Computed values

HSE06 + spin-orbit coupling run on Ag2HgSiO4 (Fmm2) finished: undoped thermopower S at 600 K with relaxation time inversely proportional to the DOS = -918 μV/K, undoped thermopower S at 900 K with relaxation time inversely proportional to the DOS = -610 μV/K
r²SCAN run on Cu2La2O2SeS (P4mm) finished: one-dimensional r.m.s. amplitude of vibration of lanthanum atoms at 298 K = 0.075 angstrom, one-dimensional r.m.s. amplitude of vibration of copper atoms at 298 K = 0.147 angstrom, one-dimensional r.m.s. amplitude of vibration of oxygen atoms at 298 K = 0.084 angstrom, one-dimensional r.m.s. amplitude of vibration of selenium atoms at 298 K = 0.096 angstrom, one-dimensional r.m.s. amplitude of vibration of sulfur atoms at 298 K = 0.101 angstrom